TiAl3-type Pd3In in I4/mmm, Ag substituting for Pd (site 1 of 2), 1 in 24
functional: r2SCAN meta-GGA
substitutional energy: 0.21 eV

tetragonal Al2AuZr in P4/mmm, #123, Pt_Au defect, 1 in every 8 substituted
functional: PET-OMAD-S (machine-learned potential)
substitutional energy: -0.68 eV

ilmenite-type ZnGeO3, Bi_Zn defect, 1 in every 8 substituted
functional: r2SCAN+rVV10
substitutional energy: 4.49 eV

Sn2Te2Se, S_Se defect in a sheet, 1 in every 7 substituted
functional: DFT (PBEsol)
substitutional energy: 0.03 eV